1. ScSb3Se6 (R-3m), +1% biaxial strain in the (0001) plane, other dimensions held: r2SCAN+rVV10 mean distance to the nearest neighbour 2.789 Å, shortest distance from Sc to its first shell of neighbours 2.640 Å, longest distance from Sc to its first shell of neighbours 2.886 Å
2. Mo2CoPt2CuAl2 (P-4m2), on the lattice of Ti2CoPt2CuAl2: DFT (r2SCAN) mean distance to the nearest neighbour 2.637 Å, mean distance from the Mo site to its 8 nearest neighbours 2.638 Å
3. SrMoO4 (C2/c), on the lattice of HgMoO4: DFT (r2SCAN) mean distance to the nearest neighbour 1.877 Å, mean distance from the Sr site to its 2 nearest neighbours 2.357 Å
4. Sn2BO3Br (P321), on the lattice of Pb2BO3Br: DFT (r2SCAN) mean distance to the nearest neighbour 1.923 Å, mean distance from the Sn site to its 3 nearest neighbours 2.259 Å
5. Ni3B2 (Immm), +2% uniaxial strain along [001], other dimensions held: DFT (r2SCAN) mean distance to the nearest neighbour 1.971 Å, shortest distance from Ni to its first shell of neighbours 2.018 Å, longest distance from Ni to its first shell of neighbours 2.772 Å
6. SrMg2Hg2 (I4/mmm), ε_biax = +2.4% in the (100) plane, all other strains zero: DFT (r2SCAN) mean distance to the nearest neighbour 3.040 Å, shortest distance from Sr to its first shell of neighbours 3.567 Å, longest distance from Sr to its first shell of neighbours 4.037 Å
7. CoPd5 (R32), ε_biax = -3% in the (0001) plane, all other strains zero: DFT-PBEsol mean distance to the nearest neighbour 2.623 Å, shortest distance from Co to its first shell of neighbours 2.628 Å, longest distance from Co to its first shell of neighbours 2.688 Å
8. TlAsP2Se6 (P2_1), same cell size and shape as TlAsP2S6: DFT-PBEsol mean distance to the nearest neighbour 2.318 Å, mean distance from the Se site to its first shell of neighbours 2.245 Å
9. PbVS3 (Cmc2_1), same cell size and shape as BaVS3: DFT-PBEsol mean distance to the nearest neighbour 2.377 Å, mean distance from the Pb site to its 12 nearest neighbours 3.359 Å
10. Ba2CuFeO3S (P4/nmm), on the lattice of Sr2CuFeO3S: DFT-PBEsol mean distance to the nearest neighbour 2.182 Å, mean distance from the Ba site to its first shell of neighbours 2.671 Å
11. W2Zr2Se3Te5 (P3m1), same cell size and shape as W2Mo2Se3Te5: rev-vdW-DF2 mean distance to the nearest neighbour 2.699 Å, mean distance from the Zr site to its 6 nearest neighbours 2.781 Å
12. PbHgS2 (P3m1), same cell size and shape as SnHgS2: DFT (r2SCAN) mean distance to the nearest neighbour 2.859 Å, mean distance from the Pb site to its 6 nearest neighbours 2.654 Å
13. sodium thioarsenate (Na3AsS4) (I-42m), same cell size and shape as Ag3AsS4: DFT (r2SCAN) mean distance to the nearest neighbour 2.299 Å, mean distance from the Na site to its 4 nearest neighbours 2.577 Å
14. LaRu2Si2 (I4/mmm), same cell size and shape as URu2Si2: DFT-PBEsol mean distance to the nearest neighbour 2.494 Å, mean distance from the La site to its 16 nearest neighbours 3.143 Å
15. W3MoSe4Te4 (Cm), +2% [100] uniaxial strain, lateral dimensions fixed: r2SCAN+D3(BJ) mean distance to the nearest neighbour 2.594 Å, shortest distance from Mo to its first shell of neighbours 2.539 Å, longest distance from Mo to its first shell of neighbours 2.719 Å
16. AmOBr, sheet, +1.5% biaxial strain in its plane: DFT-PBEsol mean distance to the nearest neighbour 2.591 Å, height between the outermost atoms 5.546 Å, shortest distance from O to its first shell of neighbours 2.290 Å, longest distance from O to its first shell of neighbours 2.290 Å